Simulation summary

PBEsol+DMFT gives Mo3VS6Se2 (P-6m2, hexagonal) a maximum PM-phase persistent d-shell moment of 0.605 μB and a largest instantaneous d-shell magnetic moment of 1.892 μB.
PBEsol+DMFT predicts that the (11-20) surface plane of IrRhCoCu (P3m1, trigonal) (4.0 Å film) has a maximum PM-phase persistent d-shell moment of 1.397 μB, a largest instantaneous d-shell magnetic moment of 1.835 μB and a quasiparticle mass enhancement of 2.539.
PBEsol+DMFT predicts that a 2D sheet of Zr3VSe8 (R-3m, rhombohedral) (2 layers) has a maximum PM-phase persistent d-shell moment of 1.320 μB, a largest instantaneous d-shell magnetic moment of 2.079 μB and a quasiparticle mass enhancement of 2.078.
PBEsol+DMFT gives Ti4MoC4N (R-3m, rhombohedral) a maximum PM-phase persistent d-shell moment of 0.081 μB and a largest instantaneous d-shell magnetic moment of 1.726 μB.
PBEsol+DMFT predicts that Mn_Pt in pyrite-type platinum pernitride (1 in 16) has a maximum PM-phase persistent d-shell moment of 3.256 μB and a largest instantaneous d-shell magnetic moment of 3.455 μB.
PBEsol+DMFT predicts that SrRuFeGe2 (I-4m2, tetragonal) has a maximum PM-phase persistent d-shell moment of 1.774 μB, a largest instantaneous d-shell magnetic moment of 2.300 μB and a quasiparticle mass enhancement of 3.458.
PBEsol+DMFT predicts that wolframite nickel(II) tungstate (remark: not the ground state) has a maximum PM-phase persistent d-shell moment of 1.837 μB and a largest instantaneous d-shell magnetic moment of 1.886 μB.
PBEsol+DMFT predicts that the (110) surface plane of MoFe2Pt3 (P4/mmm, tetragonal) (3.8 Å film) has a maximum PM-phase persistent d-shell moment of 2.844 μB and a largest instantaneous d-shell magnetic moment of 2.984 μB.
PBEsol+DMFT predicts that the (110) surface of FeCo3Ga2 (P4/mmm) (8.0 Å film) has a maximum PM-phase persistent d-shell moment of 2.638 μB and a largest instantaneous d-shell magnetic moment of 2.832 μB.
PBEsol+DMFT gives Ti4MnAu3 (P4/mmm, tetragonal) a maximum PM-phase persistent d-shell moment of 0.465 μB and a largest instantaneous d-shell magnetic moment of 1.801 μB.
PBEsol+DMFT gives Fe2Co3Al (P2/m, monoclinic) a maximum PM-phase persistent d-shell moment of 2.453 μB and a largest instantaneous d-shell magnetic moment of 2.698 μB.
PBEsol+DMFT predicts that Si substituting for Ge in Mn2PtGe (P4/mmm) (1 in 8) has a maximum PM-phase persistent d-shell moment of 3.462 μB and a largest instantaneous d-shell magnetic moment of 3.638 μB.